Computed values

compound; space group; system; method; remark; result
tetragonal niobium trialuminide; I4/mmm; substitutional magnesium on the aluminum site, Wyckoff position 2b (Al), D0_22 phase; RPBE + defect scattering theory; "not checked against measurements; only the initial slope, as a whole at.% may add far less; may not be converged with the cell's size"; average residual resistivity per at.% over crystal directions, dilute limit 14.2 μΩ cm per at.%
the aqueous conversion of [In(C6H5O2)(H2O)5]²⁺ (octahedral, singlet, ligand bound by 1 phenolic O, protonated at phenolic O) to [In(C6H5O2)(H2O)4]²⁺ (octahedral, singlet, ligand bound by 1 phenolic O and 1 phenolic OH, protonated at coordinated phenolic O); -; "balanced by liquid water; ligand, in any protonation state: catecholate"; ωB97M-V/SMD//B3LYP-D4 with no outer waters; not checked against measurements; standard Gibbs energy change (ΔG°, 25 °C) -4.9 kJ mol⁻¹
zinc-blende GaAs; F-43m; vacancy of As, charge +3, atom: Ga with 3 As at 2.39 Å, 3.0 Å from the defect; r2SCAN ΔSCF; "such values missed their lab check, which had only other elements; one k-point can split like atoms by about 0.3 eV"; initial-state Ga 2p binding-energy shift with respect to the pristine crystal 1.23 eV
hydroxylated monoclinic HfO2(-111), with 2.3 terminal OH and 2.3 bridging OH per nm²; -; "Hf atom (in C4H13HfN2; bonded to H and 2 N, and to 2 O of the surface) of the adsorbed product of the step O-Hf(NMe2)3* → O-HfH(NMe2)2* + MeN=CH2 (earlier: Hf(NMe2)4 binds at O-H and loses NMe2 as HNMe2), coverage 0.76 per nm²"; PBEsol ΔSCF on r2SCAN+rVV10 geometries; "not checked against measurements; the product may have lower forms; less sure for a transition metal in a compound"; Hf 4f7/2 binding energy shift relative to Hf bonded to 4 N in gas-phase Hf(NMe2)4 0.34 eV